Simulation summary

Sr₂Cu₄AlGe₃ (space group P4̄m2), neutral missing germanium atom (4-fold site), supercell size: 30 atoms, reference: pure elements
functional: r²SCAN+SOC
remark: doubtful: it includes the strain energy of another functional's geometry
defect formation enthalpy ΔHf: 2.1 eV

Ti₃Fe (space group Pm3̄n)
functional: r²SCAN+rVV10
remark: doubtful: the cell's symmetry or starting geometry may have kept it from a lower structure
formation enthalpy: 0.1 eV/atom

wolframite-type scandium tantalate (space group P2/c), lithium substitutional on scandium, site fraction 1/4
functional: DD-r²SCANH
calculated width of the largest electronic gap close to EF: 3.057 eV
calculated energy separation between the highest filled and lowest empty states: 2.616 eV
highest spin magnetic moment among all atomic sites: 0.733 μB

AgAlSeSO₈ (space group Cm)
functional: MACE-MPA-0 (machine-learned potential)
formation enthalpy: -1.5 eV/atom

Rb2AgNiF6 (space group Fm-3m), (110) surface, 8.9 Å film
functional: PBEsol+DMFT
highest long-lived on-site d-electron moment in the paramagnetic (PM) phase: 1.824 μB
maximum instantaneous local moment of a d shell: 1.880 μB

Au₄Ag₅InSn₂ (space group P3m1), gallium substitutional on tin (site 1 of 2), site fraction 1/8
functional: r²SCAN-L
remark: doubtful: it includes the strain energy of another functional's geometry
energy of substitution: -0.4 eV

GaAl₅P₆ (space group R3), neutral missing gallium atom, 48-atom supercell
functional: WC
total magnetic moment per cell: 2.976 μB
highest spin magnetic moment among all atomic sites: 0.217 μB

Co₃Se₄O₁₀Cl₂ (space group C2/m), indium substitutional on cobalt (site 1 of 2), site fraction 1/6
functional: r2SCAN
total magnetic moment per cell: 14 μB
highest spin magnetic moment among all atomic sites: 2.582 μB

MnAl (space group Pm-3m), Mg substituting for Mn, 1 in 16
functional: r2SCAN
remark: doubtful
total magnetic moment per cell: 48.22 μB

Y3Pt2Si3 (space group Cmcm), Al substituting for Si (9-fold site), 1 in 18
functional: PBEsol
energy of substitution: 1.0 eV

LiH₂OCl (space group Pmma)
functional: HSE06
unit-cell edge length a: 5.881 Å
b-axis lattice constant: 3.856 Å
unit-cell parameter c: 5.023 Å

IrCu₃Al₆ (space group P3m1)
functional: PET-OMAD-S (machine-learned potential)
VRH shear modulus G: 64.63 GPa
Young's modulus (Voigt–Reuss–Hill average): 163.7 GPa
elastic modulus C11: 199.9 GPa
elastic modulus C12: 83.93 GPa
elastic modulus C13: 54.38 GPa
elastic modulus C33: 266.9 GPa